| Crystal | Symmetry | Case | Theory | Remark | Result |
|---|---|---|---|---|---|
| (benzene)(1,3-cyclohexadiene)ruthenium adsorbed on TiN(111), with a full layer of O in the places of the next N, and H on one O in three | - | not dissociated, surface concentration 1.08E14 cm-2 | rev-vdW-DF2 | not checked against measurements; an idealized termination | adsorption energy (negative if bound) -0.82 eV |
| gas-phase reaction ReF2 → ReF + F | - | - | ωB97M(2)//PBE0-D3(BJ) | a ground state's spin is unsure | bond dissociation enthalpy at 298 K 543.3 kJ/mol |
| interstitial H at the coincidence interface of tetragonal MoSi2(110) with Ru(0001) | - | one solute atom per 1.24 nm², matched at 7:19 surface cells, rotated by 4.2°, Ru strained by 1.6% and 1.3% | RPBE | not checked against measurements; an idealized interface, with no sites tried inside the Ru | segregation energy from an interstitial site in bulk MoSi2 (negative if bound) (most stable site) -0.95 eV |
| HfSiO4 | I41/amd | P on O's site | r2SCAN | - | unpaired electrons (charge +5) 0.0; unpaired electrons (charge +3) 0.0; unpaired electrons (charge +1) 0.0; unpaired electrons (charge 0) 1; unpaired electrons (charge -1) 0.0; local moment on the P atom (charge 0, in its PAW sphere) 0.38 μB |
| a-HfO$_2$ (6.7 OH/nm²) | - | reaction HfI4 → HfI3* + I*, 1.19 nm² supercell, gas pressure 10 Pa | transition-state theory on rev-vdW-DF2//r2SCAN+rVV10 | this method missed its lab check on sticking probabilities; one patch of a glass that a learned potential made; the product can fall back, so it assumes a further step that takes 1 s | log10 of the net rate per site in s⁻¹, ignoring competing reactions (150 °C) -4.6; log10 of the net rate per site in s⁻¹, ignoring competing reactions (250 °C) -3.8; log10 of the net rate per site in s⁻¹, ignoring competing reactions (350 °C) -3.3; log10 of the net rate per site in s⁻¹, ignoring competing reactions (450 °C) -2.9 |
| free pair of neutral magnesium and palladium atoms | - | lowest state found, E(AB) − E(A) − E(B) | scalar-relativistic CCSD(T) | not checked against measurements | interaction energy (1.2 Å apart) 36.87 eV; interaction energy (1.3 Å apart) 22.76 eV; interaction energy (1.4 Å apart) 13.92 eV; interaction energy (1.5 Å apart) 8.301 eV; interaction energy (1.6 Å apart) 4.674 eV; interaction energy (1.8 Å apart) 0.785 eV |
| SiHBr* dissociation into SiH* and Br* on the Si-terminated C49-TiSi$_2$(021) surface (a < c < b) | - | - | rev-vdW-DF2 | - | Si-Br distance in the transition state (breaking bond) 2.67 Å; magnitude of the transition state's imaginary frequency (rigid slab) 54 cm-1; net Bader charge on the adsorbate in the transition state -0.37 e; zero-point correction to the forward barrier -0.03 eV |
| a-Al$_2$O$_3$ (7.2 OH/nm²) | - | MoOCl4 adsorbed on a full inhibitor layer of ethanol (bound by EtOH + OH* → C2H5O* + H2O; 5.4 per nm²), surface cell area 1.11 nm² | optB88-vdW//r2SCAN+rVV10 | not checked against measurements; one patch of a glass that a learned potential made; the slab has a lower form | molecular adsorption energy (negative if bound) -0.73 eV |